Formula & Space group & Case & Method & Remark & Result \\
\hline
m-hafnium oxide & - & point defect Ta_i, μ_tot(q = +3) = 0 μB, μ_tot(q = +2) = 1 μB & DFT-r2SCAN & the spin is unsure; a lower electronic state was found; the host also self-traps holes; such energies were too low in their lab check & vertical photoluminescence energy for hole capture at charge +2 1.70 eV; vertical absorption energy for exciting a valence band electron to the defect at charge +3 3.48 eV \\
beta-Si3N4 & P63/m & Os on Si's site, net spin 0 μB at charge -2 and 1 μB at charge -3 & DFT-HSE06 & one charge is never the lowest (negative U); the spin is unsure; such energies were too low in their lab check & vertical emission energy for radiative capture of an electron by the defect in charge state -2 0.75 eV; vertical photoionisation energy for electron release from charge state -3 2.89 eV; vertical photoluminescence energy for hole capture at charge -3 2.87 eV; vertical absorption energy for exciting a valence band electron to the defect at charge -2 5.02 eV \\